First-principles data

scalar-relativistic r²SCAN run on free pair of neutral magnesium and silicon atoms, lowest electronic state found, spin-unrestricted (remark: spin-contaminated, so the true ground state's may differ) finished: number of excess majority-spin electrons at a distance of 0.35 Å = 0.00, number of excess majority-spin electrons at a distance of 0.4 Å = 0.00, number of excess majority-spin electrons at a distance of 0.45 Å = 0.00, number of excess majority-spin electrons at a distance of 0.5 Å = 0.00, number of excess majority-spin electrons at a distance of 2.2 Å = 2, number of excess majority-spin electrons at a distance of 2.4 Å = 2
scalar-relativistic CCSD(T) run on free pair of neutral niobium and palladium atoms, lowest electronic state found, spin-unrestricted (remark: less sure, as one determinant describes the pair poorly; unlike r2SCAN's) finished: number of excess majority-spin electrons at a distance of 0.6 Å = 3
scalar-relativistic r²SCAN run on an isolated pair of neutral Cu and Ru atoms, lowest electronic state found, spin-unrestricted finished: number of excess majority-spin electrons at a distance of 0.3 Å = 1, number of excess majority-spin electrons at a distance of 0.35 Å = 1, number of excess majority-spin electrons at a distance of 0.4 Å = 1, number of excess majority-spin electrons at a distance of 0.45 Å = 1, number of excess majority-spin electrons at a distance of 0.5 Å = 1, number of excess majority-spin electrons at a distance of 0.6 Å = 1
scalar-relativistic Hartree-Fock run on isolated neutral Ni–Ni atom pair, lowest electronic state found, spin-unrestricted (remark: unlike r2SCAN's) finished: number of excess majority-spin electrons at a distance of 0.3 Å = 2, number of excess majority-spin electrons at a distance of 0.45 Å = 2, number of excess majority-spin electrons at a distance of 0.9 Å = 6, number of excess majority-spin electrons at a distance of 1.2 Å = 4, number of excess majority-spin electrons at a distance of 1.3 Å = 4, number of excess majority-spin electrons at a distance of 1.4 Å = 4